rhombohedral As2S2Se (R-3m), keeping the Sc2S2Se lattice by SCAN -> hole effective mass (harmonic mean over directions) 0.607 m₀
trigonal mercury telluride (HgTe) (P3_221) by TASK -> hole effective mass (harmonic mean over directions) 0.669 m₀ [experiment: HgTe (zincblende, F-43m): hole mass = 0.4 m_e (300 K)]
orthorhombic MoTaN2 (Pmm2), Pmm2 ordering, 33% unlike pairs by HISS (remark: doubtful: it includes the strain energy of another functional's geometry) -> energy per atom referenced to the Pmm2-ordered phase with 17% unlike pairs -1.817 meV atom⁻¹
monoclinic V6Ti2Zr (C2/m), under 15 GPa pressure by PBEsol -> distance from Ti to its farthest first-shell neighbor 2.978 Å, dilatation ΔV/V -8.297 %
tetragonal SnCuNi2 (P4/mmm) by r2SCAN -> density ρ 9.610 g/cm^3, average nearest-neighbor distance ⟨d_NN⟩ 2.617 Å, cell length a 3.784 Å, unit cell dimension c 3.616 Å, average Ni-site bond length (12 nearest neighbors) 2.637 Å
Ga4NAs3 (Pmm2) by HSE06 (remark: doubtful: it includes the strain energy of another functional's geometry) -> ΔH_f -0.32 eV atom⁻¹
Zr2Cr2CN3 (Imm2), spins alternating (001) planes by vdW-DF-C09 -> electronic DOS in a window of about ±0.4 eV centered on the Fermi energy 0.529 states/eV per atom, maximum site-projected spin moment 0.485 μ_B
tetragonal CrSn2Te2F2 (P-4m2), (001) in-plane biaxial strain of +4.5%, no out-of-plane cell relaxation by HSE06 (remark: not the ground state) -> maximum site-projected spin moment 3.896 μ_B
tetragonal SnCoLa5 (P4/mmm), -1.2% biaxial strain parallel to (001) by r2SCAN -> cell volume per atom 29.2 Å³ per atom
Na2AgBiS4 (P2) by r2SCAN -> cell volume per atom 21.8 Å³ per atom
trigonal Pt7Fe2 (P-31m), ε = +1.5% along [0001], all other strain components zero by WC -> electronic DOS in a window of about ±0.2 eV centered on the Fermi energy 0.903 states/eV per atom, DOS spin polarization near E_F -23.50 %, maximum site-projected spin moment 3.206 μ_B
monoclinic TlMoOCl4 (C2) by LDA -> net magnetic moment μ 0.14 μB per atom
MnGeSe4 (C2/m), spins alternating (110) planes by LDA -> electronic DOS in a window of about ±0.4 eV centered on the Fermi energy 0.485 states/eV per atom, maximum site-projected spin moment 3.123 μ_B
tetragonal CdPdCs2Br6 (I4/mmm) by HSE06 (remark: doubtful: two programs disagree under PBEsol) -> reflectance R at λ = 589 nm 13.33 %
BaPbGa4O8 (Pm) by PBEsol -> ΔH_f -2.02 eV atom⁻¹
Cu2MnSiS3Se (Cm) by MACE-MPA-0 (machine-learned potential) (remark: without LO-TO splitting) -> highest-frequency Γ mode without LO–TO splitting 435 1/cm
triclinic C3H5N9 (P-1), under 3 GPa pressure by HSE06+D3(BJ) -> calculated minimum direct band gap 4.417 eV
tetragonal BiBa2O3F (P4/nmm) by HSE06 -> calculated minimum direct band gap 1.894 eV
monoclinic CoFe5MnGe (P2/m), +1% biaxial strain parallel to (100) by PBEsol+DMFT -> maximum long-time d-shell magnetic moment in the paramagnetic phase 3.039 μ_B, largest equal-time local magnetic moment of any d shell 3.326 μ_B
monoclinic Zn2GeAs3 (Cm), keeping the Zn2SnAs3 lattice by HSE06 -> electronic DOS in a window of about ±0.2 eV centered on the Fermi energy 0.390 states/eV per atom
C26H10F4S4 (P21/c), at 2 GPa by HSE06+D3(BJ) (remark: doubtful: the cell isn't fully relaxed; without LO-TO splitting) -> highest-frequency Γ mode without LO–TO splitting 3290 1/cm
orthorhombic strontium molybdate(IV) (SrMoO3) (Imma), -0.75% uniaxial strain parallel to [001] by LDA (remark: doubtful) -> electronic DOS in a window of about ±0.2 eV centered on the Fermi energy 0.382 states/eV per atom
Na2AgAsS4 (I-4) by PBEsol -> hole effective mass (harmonic mean over directions) 2.502 m₀
orthorhombic Ag2MgGeSe4 (Ama2) by PBEsol -> ΔH_f -0.41 eV atom⁻¹